First-principles data

(001) SmCoGa5 surface [P4/mmm], top layer 2 Ga, then Co by r²SCAN => work function 4.20 eV
(100) C15 NbCo2 surface, top layer 2 Co, then Nb by r²SCAN => work function 4.21 eV
(001) Sr2Rh5B4 surface [Fmmm], top layer half a plane of Rh, then Sr by r²SCAN => work function 3.15 eV
(110) SrPtSi surface [P213], top layer Sr, then SrPtSi by r²SCAN => work function 2.48 eV
(10-11) PbTaS2 surface [P63/mmc], top layer half a plane of S, then S and Ta by r²SCAN => work function 4.35 eV
(201) Sc6Zr2O surface [C2/m], top layer Sc, then 2 Sc by r²SCAN => work function 3.47 eV
(101) BaPt2P surface [I41/amd], top layer Pt, then Ba by r2SCAN+rVV10 => work function 3.17 eV
(001) T2-phase Ta5GeB2 surface, top layer Ge, then 2 Ta by r²SCAN => work function 4.98 eV